First-principles data

Task: estimate the LAK on r²SCAN geometries result for a Ga atom (bonded to 4 O at 1.80 to 1.91 Å) (the higher in coupling of 2 such) in amorphous InGaZnO4 with a low mass density of 5.53 g cm⁻³ (quenched, defect-free, sample ID 5) (remark: such values missed their lab check; a learned potential made the glass).
Answer: quadrupole coupling C_Q of ⁷¹Ga 19.7 MHz

Task: estimate the ωB97M-V//ωB97X-D3(BJ) result for gas-phase SiH3⁺ formation via e⁻ + (CH2SiH3)2 → SiH3CH2CH2 + SiH3⁺ + 2e⁻ (parent molecule: 1,4-disilabutane) (remark: not checked against measurements).
Answer: thermochemical threshold energy at 0 K 11.52 eV

Q: What does a collision-limit estimate on ωB97M-V//PBE0-D3(BJ) with Lindemann falloff give for the gas-phase reaction MoOCl → MoCl + O (remark: not checked against measurements)?
A: The log10 of an upper bound on the rate constant in s⁻¹ (300 °C, in 100 Pa of N2) is -43.4.

Q: What does optB88-vdW//r²SCAN+rVV10 give for HfCl4 adsorbed on a full inhibitor layer of N,N-dimethylaniline (bound by PhNMe2 → C8H10N* + ½ H2; 1.9 per nm²) on clean Ru(0001) (lateral cell area: 1.57 nm²) (remark: not checked against measurements)?
A: The molecular adsorption energy (negative if bound) is -0.69 eV.

Task: estimate the rev-vdW-DF2 result for the band of the bend of GeH bonded to two Ge (the higher in wavenumber of 2 such; one mode per cell) at the reacting site after the step H* + H* → H2(g) (with both atoms from the first of two neighbouring top atoms that aren't dimerised (GeH-H and GeH-H); each site atom also has an outer H) on Ge(001)-(2×1):H surface (lateral cell size 2.6 nm²) (remark: the product may have lower forms).
Answer: harmonic wavenumber 533 cm-1

Task: estimate the harmonic transition-state theory on r²SCAN+rVV10//rev-vdW-DF2 result for IrO(hfac)* dissociation to IrO* + hfac* on the (111) face of iridium (hfac: hexafluoroacetylacetonate) (remark: the same calculation in rev-vdW-DF2 missed its lab check on barriers).
Answer: log10 of the forward rate constant in s⁻¹ (200 °C) 7.0, log10 of the forward rate constant in s⁻¹ (300 °C) 8.3, log10 of the forward rate constant in s⁻¹ (400 °C) 9.2 and log10 of the backward rate constant in s⁻¹ (300 °C, per site at unit coverages) 2.4

Q: What does r²SCAN ΔSCF on r²SCAN+rVV10 geometries give for a surface Hf atom (bonded to 6 O, and to N of the adsorbate; 1.8 Å below the adsorbate-free surface's top heavy atom) beside intact adsorbed NH3 on hydroxylated monoclinic HfO2(-111), with 2.3 terminal OH and 2.3 bridging OH per nm² (coverage 0.76 per nm²) (remark: its lab check passed, but had no case like this; its calibration, in a metal, may not carry over; less sure for a transition metal in a compound)?
A: The core-level Hf 4f7/2 binding energy (from the vacuum level of the adsorbate-free surface, calibrated to one measured line) is 21.45 eV.

Q: What does GGA-PBEsol give for the band of the umbrella of SiH3 bonded to Si (mixed with the umbrella of SiH3 bonded to Ge; one mode per cell) at the reacting site after the step Si2H6(g) → SiH3* + SiH3* (at neighbouring atoms of two dimers in one row (bare Si and bare Ge)) on otherwise H-terminated Si(001)-2×1 (lateral cell size 2.4 nm²) (remark: the product may have lower forms)?
A: The harmonic wavenumber is 812 cm-1.

Task: estimate the scalar-relativistic LDA result for an isolated pair of neutral Ag and Bi atoms (lowest electronic state found, head-on collision, by centre-of-mass energy) (remark: not checked against measurements).
Answer: distance of closest approach (at 300 eV) 1.021 Å, distance of closest approach (at 1000 eV) 0.766 Å and distance of closest approach (at 3000 eV) 0.563 Å

Q: What does optB88-vdW//rev-vdW-DF2 give for OH adsorbed on Co/Si-terminated CoSi2(110) (simulation cell of 1.21 nm² in the surface plane) (remark: not checked against measurements)?
A: The mean formation energy per adsorbate (0.8 per nm², against H2O(g) and H2(g)) is -1.07 eV, the mean formation energy per adsorbate (3.3 per nm², against H2O(g) and H2(g)) is -0.99 eV, the mean formation energy per adsorbate (8.2 per nm², against H2O(g) and H2(g)) is -0.96 eV and the mean formation energy per adsorbate (13.2 per nm², against H2O(g) and H2(g)) is -0.90 eV.

Q: What does LAK give for trigonal BaSi2 (P-3m1) (r2SCAN structure)?
A: The mean Fermi velocity is 6.53 ×10⁵ m/s.

Task: estimate the CCSD(T)//ωB97X-D3(BJ) result for SeF4 → SeF3 + F (gas phase) (remark: not checked against measurements).
Answer: bond dissociation energy at 0 K 3.98 eV

Q: What does r²SCAN give for As migration by the interstitial mechanism in C (Fd-3m) (path: the lowest for long-range travel, charge +1) (remark: a change of spin could lower the barrier)?
A: The migration barrier is 8.33 eV.

Q: What does RPBE//r²SCAN+rVV10 give for the reaction RuO3(OH)* + H2 → RuHO2(OH)2* on TiN(111), with a full layer of O in the places of the next N, and H on one O in three, carrying the product of O-H* + RuO4 → O* and (RuO4·H)* (lateral cell area: 0.93 nm²) (remark: not checked against measurements; a structure isn't fully relaxed; includes a rearrangement of the surface; the adsorbed molecule has a nearly broken bond; the reference surface relaxed to a lower form)?
A: The activation barrier (from the adsorbed state) is 1.41 eV.

Q: What does LAK on r²SCAN geometries give for a Zn atom (neighbours O at 1.91, 1.97, 2.04 and 2.41 Å; H at 1.81 Å; nearest metal Zn at 2.83 Å; 1.81 Å from the defect) at an O vacancy holding two H (charge +1; as two H on metals; the missing O was bonded to 1 In and 3 Zn; nearest metals In at 1.9 Å, Zn at 2.1 Å, Zn at 2.2 Å, Zn at 2.4 Å and In at 3.3 Å) in amorphous In-Zn oxide (In:Zn = 1:3) (remark: a learned potential made the glass; the structure isn't a minimum in HSE06; the isotropic part lacks core polarization; this form is never the stable one in HSE06)?
A: The isotropic ⁶⁷Zn hyperfine coupling is -52.9 MHz, the principal ⁶⁷Zn hyperfine value (smallest in size) is -41.6 MHz, the principal ⁶⁷Zn hyperfine value (middle in size) is -50.4 MHz and the principal ⁶⁷Zn hyperfine value (largest in size) is -66.7 MHz.

Q: What does LDA give for the polar Pca2₁ phase of ZrO2 with 3.12 cat.% Ba and compensating vacancies on 1.56% of O sites (coherently strained (001) film, 0% biaxial, disorder represented by one Zr31BaO63 quasirandom cell, single ferroelectric domain, 1-axis long, 3-axis parallel to the fluorite-referenced polarization) (remark: not checked against measurements)?
A: The elastic constant C11 is 380 GPa, the elastic constant C22 is 354 GPa, the elastic constant C33 is 349 GPa, the elastic constant C23 is 119 GPa, the elastic constant C13 is 121 GPa and the elastic constant C12 is 152 GPa.